DFT results

r2SCAN run on Ga2Co3 [P4/mmm] (remark: doubtful) finished: elastic stiffness c13 = 143.4 GPa, elastic stiffness c33 = 275.7 GPa, elastic stiffness c44 = 119.9 GPa, largest local spin magnetic moment μ_spin = 2.183 Bohr magnetons, Poisson's ratio (Hill) = 0.293, longitudinal wave speed c_L in a polycrystal = 5.714 km/s
PBEsol run on InAgSeTe [R3m] finished: elastic stiffness c13 = 34.46 GPa, elastic stiffness c33 = 67.02 GPa, elastic stiffness c44 = 10.76 GPa, Poisson's ratio (Hill) = 0.410, longitudinal wave speed c_L in a polycrystal = 3.203 km/s, aggregate shear-wave velocity V_S = 1.252 km/s